Computed values

Compound, Case, Theory, Remark, Result
extra O atom at an interstitial site near the amorphous Al2O3/amorphous In3GaZn2O8 interface, "d = 1.5 Å from interface 2 into a-Al2O3, bonding: 2 O (q = +2), 2 Al + 1 Ga (q = -2)", TASK, one site in one model; not converged with the cell's size; its depth differs with its charge; the same calculation in HSE06 missed its lab check, U_eff (q = +1) 0.69 eV
interstitial H in the Si4O5N2/Si(001) interface region, "1.3 Å from interface 1 into the Si, q = +1: bonded to 1 N, q = -1: bonded to 1 Si", DFT-r2SCAN, one site in one model; its rebonding leaves an atom further out short of a bond; its depth differs with its charge; the same calculation in HSE06 missed its lab check, U_eff (q = 0) -0.84 eV
extra O atom at an interstitial site near the amorphous HfO2/amorphous Al2O3 interface, "d = 3.2 Å from interface 2 (a-HfO2 side), Al_1Hf_1O_1 neighbour shell at q = +2, Al_1Hf_2 at q = -2", DFT-HSE06, one site in one model; includes a wider rearrangement of the stack; not converged with the cell's size; its depth differs with its charge; this method missed its lab check, U_eff (q = +1) 0.64 eV
Ga vacancy near the interface between HfO2 and GaAs(110), "1.1 Å from interface 2 toward the GaAs bulk, bottom (110) GaAs/HfO2 boundary, bonds to 3 As + 1 O", DFT-HSE06, one site in one model; the defect moves or rebonds away from this site; this method missed its lab check, U_eff (q = 0) 0.13 eV